Simulation summary

Q: What does PBEsol on r²SCAN geometries give for Mn on Zr's site in ZrC in Fm-3m (remark: not checked against measurements)?
A: The dissolution energy of Mn with elemental bulk Mn and Zr as reference states is 3.94 eV.

Task: estimate the optB86b-vdW on r²SCAN geometries result for K on Hf's site in HfN in Fm-3m (remark: not checked against measurements).
Answer: dissolution energy of K with elemental bulk K and Hf as reference states 3.84 eV

Task: estimate the PBEsol on r²SCAN geometries result for an extra Be atom in porous organosilicate glass (SiCOH) with two methyl groups to three Si (charge q = +1, E_F − E_VBM = E_g/2, mean of the per-cell minimum-energy sites) (remark: not checked against measurements; the glass is a bond-switching model).
Answer: solution energy referenced to bulk Be 2.00 eV and E_sol (ref. free Be atom) -1.98 eV

Q: What does optB86b-vdW on r²SCAN geometries give for Nb_Cu in CuAl₂ (copper dialuminide) in #140 (element-rich limits at μ_i = μ_i(pure element) or where a vacancy formation energy reaches zero, other compounds neglected) (remark: not checked against measurements)?
A: The solution energy of Nb under Cu-rich conditions, relative to bulk Nb is 1.67 eV and the solution energy of Nb under Al-rich conditions, relative to bulk Nb is 1.19 eV.

Task: estimate the RPBE on rescaled r²SCAN geometries result for Cᵢ in Zr (zirconium) in #194 (energetically favored site, carbon surrounded by 6 Zr, supplied by CH₄ decomposition giving off H₂) (remark: the same calculation in r2SCAN missed its lab check on heats of solution).
Answer: solution energy without ZPE correction -0.32 eV and dissolution energy with r2SCAN zero-point correction -0.87 eV

Q: What does RPBE on r²SCAN geometries give for Fe_V in V₂AlC (vanadium aluminum carbide) in #194 (remark: not checked against measurements)?
A: The dissolution energy of Fe with elemental bulk Fe and V as reference states is 1.35 eV.

Q: What does r2SCAN give for Ir_Ti in TiB₂ (titanium diboride) in #191 (element-rich limits at μ_i = μ_i(pure element) or where a vacancy formation energy reaches zero, other compounds neglected) (remark: not checked against measurements; may not be converged with the cell's size)?
A: The solution energy of Ir under Ti-rich conditions, relative to bulk Ir is 5.31 eV and the solution energy of Ir under B-rich conditions, relative to bulk Ir is 1.94 eV.

Task: estimate the DD-PBE0 on r²SCAN geometries result for an extra Ge atom in amorphous Si2N2O (charge +1, Fermi level at mid-gap, mean over cells' lowest sites) (remark: not checked against measurements; a learned potential made the glass; the guest binds to a flaw of the glass in some cells).
Answer: E_sol (ref. free Ge atom) -1.18 eV

Q: What does RPBE on r²SCAN geometries give for Zn_Si in TiSi (titanium monosilicide) in #62 (element-rich limits at μ_i = μ_i(pure element) or where a vacancy formation energy reaches zero, other compounds neglected) (remark: not checked against measurements)?
A: The solution energy of Zn under Ti-rich conditions, relative to bulk Zn is -0.36 eV and the solution energy of Zn under Si-rich conditions, relative to bulk Zn is 1.11 eV.

Task: estimate the HSE06 on r²SCAN geometries result for one excess Ag atom in hydrogenated a-SiCN at 21 at.% H (for q = 0, averaged over cells with only the lowest-energy site of each counted) (remark: not checked against measurements; the glass is a bond-switching model; charge or spin leaves the guest in some cells; the guest binds to a flaw of the glass in some cells; the glass settled further in some cells).
Answer: E_sol (ref. free Ag atom) -0.78 eV

Task: estimate the r2SCAN result for Pd_Ta in TaSi₂ (tantalum disilicide) in #180 (remark: not checked against measurements).
Answer: dissolution energy of Pd with elemental bulk Pd and Ta as reference states 2.15 eV

Task: estimate the RPBE on rescaled r²SCAN geometries result for S at a vacancy trap on the Zr sublattice of ZrSi₂ (zirconium disilicide) in #63 (nearest neighbours of S: 2 Si, 5 Zr, off-lattice Si, with vacancy formation, S from H₂S → H₂ release, extracted Zr to elemental Zr) (remark: not checked against measurements).
Answer: solution energy without ZPE correction 4.67 eV and dissolution energy with r2SCAN zero-point correction 4.58 eV

Q: What does RPBE on r²SCAN geometries give for Pt_N in Nb₄N₃ in #139 (lowest-energy inequivalent site) (remark: not checked against measurements)?
A: The heat of solution of platinum (references: bulk Pt, N₂) is 5.79 eV.

Task: estimate the optB86b-vdW on r²SCAN geometries result for Rh_C in Ti₃SiC₂ (titanium silicocarbide) in #194 (remark: not checked against measurements).
Answer: Rh impurity formation energy, referenced to bulk Rh and diamond 4.87 eV

Q: What does r2SCAN give for Ca_Os in Os (osmium) in #194 (remark: not checked against measurements)?
A: The solution energy of Ca relative to bulk Ca is 3.33 eV.

Q: What does r2SCAN give for Ni_N in VN (vanadium mononitride) in #187 (element-rich limits at μ_i = μ_i(pure element) or where a vacancy formation energy reaches zero, other compounds neglected) (remark: not checked against measurements)?
A: The solution energy of Ni under V-rich conditions, relative to bulk Ni is 5.16 eV and the solution energy of Ni under N-rich conditions, relative to bulk Ni is 7.86 eV.

Task: estimate the r²SCAN+rVV10 on r²SCAN geometries result for an extra Rh atom in amorphous La2O3 (charge 0, mean over cells' lowest sites) (remark: not checked against measurements; a learned potential made the glass; the glass settled further in some cells; an electronic state is unsure).
Answer: solution energy referenced to bulk Rh 1.68 eV and E_sol (ref. free Rh atom) -4.11 eV

Q: What does RPBE on r²SCAN geometries give for an Ge atom inserted into amorphous TiN (largest interstitial voids as initial sites, relaxed, arithmetic mean over sites) (remark: not checked against measurements; a learned potential made the glass; the glass settled further at some sites)?
A: The solution energy referenced to bulk Ge is 1.27 eV.

Q: What does DD-PBE0 on r²SCAN geometries give for an Ag atom inserted into amorphous In₂O₃ (charge q = +2, E_F − E_VBM = E_g/2, mean of the per-cell minimum-energy sites) (remark: not checked against measurements; a learned potential made the glass)?
A: The E_sol (ref. free Ag atom) is -2.15 eV.

Q: What does RPBE on r²SCAN geometries give for Ag on Ta's site in TaN in P-62m (the lowest of the inequivalent sites) (remark: not checked against measurements; may not be converged with the cell's size)?
A: The dissolution energy of Ag with elemental bulk Ag and Ta as reference states is 4.32 eV.

Q: What does optB86b-vdW on r²SCAN geometries give for Feᵢ in Hf (hafnium) in #194 (remark: not checked against measurements)?
A: The solution energy of Fe relative to bulk Fe is 1.42 eV.

Task: estimate the r2SCAN result for Cl trapped at a vacancy of W in W2C in P-31m (Cl next to 3 W and 5 C, host C displaced off the lattice sites, including the vacancy's formation, Cl taken from HCl with release of H2, removed W referred to the pure element) (remark: not checked against measurements).
Answer: solution energy without ZPE correction 3.82 eV and E_sol (with ZPE) 3.83 eV

Q: What does optB86b-vdW on r²SCAN geometries give for Ca_Ta in Ta₄N₅ in #87 (remark: not checked against measurements)?
A: The dissolution energy of Ca with elemental bulk Ca and Ta as reference states is 0.62 eV.

Task: estimate the HSE06 on r²SCAN geometries result for an extra Rh atom in amorphous Hf2Si2O5N2 (charge +2, Fermi level at mid-gap, mean over cells' lowest sites) (remark: not checked against measurements; a learned potential made the glass).
Answer: E_sol (ref. free Rh atom) -2.32 eV

Q: What does optB86b-vdW on r²SCAN geometries give for a bismuth-for-aluminum substitution in RuAl in Pm-3m (remark: not checked against measurements)?
A: The dissolution energy of Bi with elemental bulk Bi and Al as reference states is 2.87 eV.

Q: What does optB86b-vdW on r²SCAN geometries give for Y_Ti in TiSi₂ (titanium disilicide) in #63 (element-rich limits at μ_i = μ_i(pure element) or where a vacancy formation energy reaches zero, other compounds neglected) (remark: not checked against measurements)?
A: The solution energy of Y under Ti-rich conditions, relative to bulk Y is 1.00 eV and the solution energy of Y under Si-rich conditions, relative to bulk Y is -0.69 eV.

Q: What does r2SCAN give for Mg_Ni in Ni₂Si (dinickel silicide) in #62 (lowest-energy inequivalent site) (remark: not checked against measurements)?
A: The dissolution energy of Mg with elemental bulk Mg and Ni as reference states is 1.21 eV.

Task: estimate the PBE0-D3(BJ) on r²SCAN+rVV10 geometries result for one H2 molecule in amorphous In2O3 (at one cell's lowest site, centred 2.63 Å from the nearest atom of the undisturbed glass, closest contact H to O 2.37 Å) (remark: not checked against measurements; a learned potential made the glass; for the intact gas, which may also react with the glass).
Answer: incorporation energy relative to the isolated gas species (negative if bound) -0.10 eV

Q: What does DD-PBE0 on r²SCAN geometries give for an In atom inserted into amorphous Y₂O₃ (charge q = +1, E_F − E_VBM = E_g/2, mean of the per-cell minimum-energy sites) (remark: not checked against measurements; a learned potential made the glass; the glass settled further in some cells)?
A: The E_sol (ref. free In atom) is -1.98 eV.

Q: What does r2SCAN give for Cr_Zr in ZrB₂ (zirconium diboride) in #191 (element-rich limits at μ_i = μ_i(pure element) or where a vacancy formation energy reaches zero, other compounds neglected) (remark: not checked against measurements; may not be converged with the cell's size)?
A: The solution energy of Cr under Zr-rich conditions, relative to bulk Cr is 3.39 eV and the solution energy of Cr under B-rich conditions, relative to bulk Cr is 0.19 eV.

Task: estimate the optB86b-vdW on r²SCAN geometries result for Ga on Ta's site in Ta2N in P-31m (rich limits set by the pure elements or spontaneous vacancies, ignoring other compounds) (remark: not checked against measurements).
Answer: solution energy of Ga under Ta-rich conditions, relative to bulk Ga 2.46 eV and solution energy of Ga under N-rich conditions, relative to bulk Ga 0.91 eV

Task: estimate the optB86b-vdW on r²SCAN geometries result for Sn_Al in AlIr in #221 (remark: not checked against measurements).
Answer: dissolution energy of Sn with elemental bulk Sn and Al as reference states 3.22 eV